Computed values

Compound  Space group  System  Method  Nearest-neighbor Au-Al distance (charge state +1) [Å]  Nearest-neighbor Au-Al distance (charge state 0) [Å]
Al4Sb3As  P-43m  interstitial Au, an ordered alloy  DD-RSH-CAM  2.63  2.73